Computed values

Task: estimate the MACE-MPA-0 (machine-learned potential) result for Cl6SiZn (R-3, rhombohedral).
Answer: single-crystal elastic constant C44 8.87 GPa, ν_VRH 0.315, polycrystalline longitudinal elastic wave velocity vl 3.633 km/s, vt (polycrystal) 1.886 km/s and Debye temperature ΘD from the average sound velocity 224.3 K

Q: What does PBEsol give for ordered InAs0.5Sb0.5 (P-4m2, tetragonal) (+2% equibiaxial strain in (001))?
A: The mean in-plane stress σ∥ (positive = tensile) is 1.144 GPa.